First-principles data

r²SCAN run on RbMgAs in P213 finished: mass density = 3.26 g/cc, decomposition energy (negative if stable) = 169 meV per atom, cohesive energy = 2.44 eV per atom
r²SCAN run on cesium copper beryllium fluoride Cs2CuBeF6 in P-1 finished: mass density = 4.27 g/cc, decomposition energy (negative if stable) = 13 meV per atom, cohesive energy = 4.29 eV per atom
r²SCAN+U run on Zr2MoO4(PO4)2 in Pbcn finished: mass density = 3.29 g/cc
r²SCAN run on LaTiAsO6 in P312 finished: mass density = 5.21 g/cc, decomposition energy (negative if stable) = 77 meV per atom, cohesive energy = 5.94 eV per atom
r²SCAN run on PdSnSb in F-43m finished: mass density = 8.20 g/cc, cohesive energy = 3.57 eV per atom, density of states at the Fermi level = 0.56 per eV per atom
GGA-PBE run on Ba2AsTe in R-3m finished: mass density = 4.82 g/cc, decomposition energy (negative if stable) = 209 meV per atom, cohesive energy = 3.53 eV per atom
GGA-PBE run on CsBiF6 in R-3 finished: mass density = 4.43 g/cc, decomposition energy (negative if stable) = -225 meV per atom, cohesive energy = 3.51 eV per atom
r²SCAN+rVV10 run on thallium yttrium sulfide TlYS2 in R-3m finished: mass density = 5.76 g/cc, decomposition energy (negative if stable) = -38 meV per atom, cohesive energy = 4.95 eV per atom
r²SCAN run on gadolinium nickel arsenide GdNi2As2 in I4/mmm finished: mass density = 8.77 g/cc, cohesive energy = 4.64 eV per atom, density of states at the Fermi level = 0.34 per eV per atom
r²SCAN+U run on Ni3Fe2GeO8 in R-3m finished: mass density = 5.68 g/cc, decomposition energy (negative if stable) = 15 meV per atom
r²SCAN run on Cs2CoBrF3 in P-3m1 finished: mass density = 4.05 g/cc, decomposition energy (negative if stable) = 117 meV per atom, cohesive energy = 3.74 eV per atom
r²SCAN run on cesium sodium tantalum selenide CsNa2TaSe4 in I-42m finished: mass density = 4.20 g/cc, decomposition energy (negative if stable) = 18 meV per atom, cohesive energy = 3.86 eV per atom
r²SCAN run on NbFe intermetallic in Pm-3m, no spin finished: mass density = 8.82 g/cc, cohesive energy = 5.26 eV per atom, density of states at the Fermi level = 2.33 per eV per atom
GGA-PBE run on perovskite CsCaH3 in Pm-3m finished: mass density = 2.96 g/cc, decomposition energy (negative if stable) = 12 meV per atom, cohesive energy = 2.28 eV per atom
GGA-PBE run on CsFe2O3Cl in R3m finished: mass density = 2.84 g/cc, cohesive energy = 4.22 eV per atom
GGA-PBE run on barium lutetium fluoride BaLu2F8 in I-42m finished: mass density = 6.52 g/cc, cohesive energy = 5.41 eV per atom
r²SCAN run on PaO2H in Fm-3m finished: mass density = 11.12 g/cc, decomposition energy (negative if stable) = 175 meV per atom
r²SCAN+rVV10 run on BeNb4Te2Cl2 in I4/mmm finished: mass density = 5.65 g/cc, decomposition energy (negative if stable) = 24 meV per atom, cohesive energy = 5.08 eV per atom, density of states at the Fermi level = 0.35 per eV per atom
r²SCAN run on sodium niobium oxide Na3NbO4 in P2/c finished: mass density = 3.90 g/cc, cohesive energy = 5.06 eV per atom [observed: Na3NbO4 (form A, monoclinic, C2/m): density 3.84 g/cm³ (X-ray density, Z = 8, X-ray powder diffraction)]
r²SCAN run on Ba2BiF in P21/c finished: mass density = 5.82 g/cc, decomposition energy (negative if stable) = 77 meV per atom, cohesive energy = 4.06 eV per atom
r²SCAN+rVV10 run on LiHC2O4·H2O in P1 finished: mass density = 1.95 g/cc, decomposition energy (negative if stable) = 40 meV per atom, cohesive energy = 4.81 eV per atom
r²SCAN+rVV10 run on rubidium potassium bromide RbKBr2 in R-3m finished: mass density = 3.15 g/cc, decomposition energy (negative if stable) = 4 meV per atom, cohesive energy = 3.16 eV per atom
r²SCAN+U run on iron vanadium tungsten oxide FeVWO7 in R3 finished: mass density = 3.73 g/cc, decomposition energy (negative if stable) = 54 meV per atom
r²SCAN run on MgNi2O2(BO3) in P2/m finished: mass density = 4.73 g/cc, cohesive energy = 5.46 eV per atom, density of states at the Fermi level = 0.138 per eV per atom